DFT results

Q: What does r2SCAN meta-GGA give for the IrZn (10-10) surface [P-6m2] (slab: large)?
A: The nitrogen adsorption energy calculated with the r²SCAN functional is 0.37 eV, the oxygen adsorption energy calculated with the r²SCAN functional is 0.72 eV and the r2SCAN adsorption energy of N relative to that of O is -0.35 eV.